AgGaCl5 (space group C2/c)
functional: r2SCAN+rVV10
mean Bader charge (Ag): 0.86 e
mean Bader charge (Ga): 1.65 e
mean Bader charge (Cl): -0.50 e

orthorhombic Ag5Ba2Ga5 (space group #38)
functional: DFT (r2SCAN)
mean Bader charge (Ba): 1.26 e
mean Bader charge (Ag): -0.48 e
mean Bader charge (Ga): -0.02 e

monoclinic C6H8Cl2N4O8 (space group #14)
functional: r2SCAN+rVV10
mean Bader charge (C): 0.34 e
mean Bader charge (H): 0.38 e
mean Bader charge (O): -1.06 e
mean Bader charge (N): -0.83 e
mean Bader charge (Cl): 3.33 e

hexagonal Nb3S3Se (space group #176)
functional: DFT (r2SCAN)
mean Bader charge (Nb): 1.38 e
mean Bader charge (Se): -1.11 e
mean Bader charge (S): -1.02 e

tetragonal Ca2Ga4MgPt3 (space group #115)
functional: DFT (r2SCAN)
mean Bader charge (Ca): 1.44 e
mean Bader charge (Mg): 1.53 e
mean Bader charge (Pt): -1.59 e
mean Bader charge (Ga): 0.09 e

tetragonal CdMgS2 (space group #122)
functional: DFT (r2SCAN)
mean Bader charge (Mg): 1.68 e
mean Bader charge (Cd): 0.94 e
mean Bader charge (S): -1.31 e

tetragonal MgNi6W (space group #123)
functional: DFT (r2SCAN)
mean Bader charge (Mg): 1.59 e
mean Bader charge (W): 0.86 e
mean Bader charge (Ni): -0.41 e

hexagonal BrSb3Sr5 (space group #193)
functional: r2SCAN+rVV10
mean Bader charge (Sr): 1.39 e
mean Bader charge (Sb): -2.02 e
mean Bader charge (Br): -0.90 e